Simulation summary

| Crystal | Space group | System | Functional | d_max from Sm to its first coordination shell [angstrom] |
|---|---|---|---|---|
| SmYO2Br2 | Imma | +1% (001) biaxial strain | rVV10 | 2.331 |